{"formula": "orthorhombic Pd3Se", "sg": "Cmcm", "case": "Se-site Br (Br(Se)), on 1 of 8 sublattice sites", "xc": "r²SCAN", "ΔE_sub [eV]": 1.2}
{"formula": "Bi4Si3O12", "sg": "I-43d", "xc": "SevenNet-0 (machine-learned potential)", "E_form [eV atom⁻¹]": -2.1}
{"formula": "wolframite-type ScNbO4", "sg": "P2/c", "case": "(010) surface, 11.3 Å film", "xc": "r²SCAN", "CBM depth below vacuum [eV]": 3.3}
{"formula": "rhombohedral PtSe2", "sg": "R-3m", "case": "ultrathin sheet, 1L nanosheet", "xc": "rev-vdW-DF2", "calculated Eg^dir [eV]": 1.504}
{"formula": "NbPdSi", "sg": "P-62m", "case": "(10-10) surface, 9.2 Å film", "xc": "r²SCAN", "electron work function [eV]": 4.4}
{"formula": "CaIrGaAl", "sg": "R3m", "case": "(11-20) surface, 17.1 Å film", "xc": "r2SCAN+SOC", "remark": "doubtful: it includes the strain energy of another functional's geometry", "surface energy per unit area [J/m^2]": 1.4}
{"formula": "orthorhombic ZrNb3Ti2Ge4", "sg": "Amm2", "xc": "GGA-PBEsol", "average volume per atom [Å^3/atom]": 16}
{"formula": "tetragonal Pt2PdCu3", "sg": "P4/mmm", "xc": "r²SCAN", "E_form [eV atom⁻¹]": -0.1}